{"compound": "delta-titanium(II) hydride", "system": "external pressure of 3 GPa", "method": "DFT (PBE)", "density of states within about 0.2 eV of the Fermi level [states/eV per atom]": 0.572, "mean Fermi velocity [10⁵ m/s]": 1.922, "Drude plasma energy (mean over directions) [eV]": 2.912, "resistivity times mean free path, ρλ (mean over directions) [10⁻¹⁶ Ω m²]": 10.73}
{"compound": "CoNi2Si6", "space_group": "Immm", "system": "(001) plane strained biaxially by -2.4%", "method": "DFT (PBE)", "density of states within about 0.2 eV of the Fermi level [states/eV per atom]": 0.137}
{"compound": "PbWSe4", "space_group": "P2/m", "method": "SCAN", "density of states within about 0.2 eV of the Fermi level [states/eV per atom]": 0.308}
{"compound": "SrZrNi4P4", "space_group": "C2/m", "system": "-1% biaxial strain in the (100) plane", "method": "optB86b-vdW", "density of states within about 0.2 eV of the Fermi level [states/eV per atom]": 0.318}
{"compound": "VSn2S6", "space_group": "P-3m1", "method": "PBE+D3(BJ)", "density of states within about 0.2 eV of the Fermi level [states/eV per atom]": 0.290, "spin polarisation near the Fermi level [%]": 85.69, "largest spin moment on one atom [μB]": 1.177}
{"compound": "B82 Ni2In", "method": "optB88-vdW", "density of states within about 0.2 eV of the Fermi level [states/eV per atom]": 0.725}
{"compound": "TiPtSiGe", "space_group": "Pmc21", "system": "+4.5% biaxial strain in the (001) plane", "method": "LAK", "density of states within about 0.2 eV of the Fermi level [states/eV per atom]": 0.527, "energy relative to the unstrained cell [meV/atom]": 34.04, "mean in-plane stress, positive in tension [GPa]": 6.950}
{"compound": "SrPbP", "space_group": "P-6m2", "system": "external pressure of 6 GPa", "method": "r2SCAN meta-GGA", "density of states within about 0.2 eV of the Fermi level [states/eV per atom]": 0.335, "mean Fermi velocity [10⁵ m/s]": 6.593}